{"compound": "ordered Hf0.25Ti0.75Si0.5Ge0.5", "space_group": "Pm", "method": "PET-OMat-S (machine-learned potential)", "formation energy from the elements [eV atom⁻¹]": -0.67}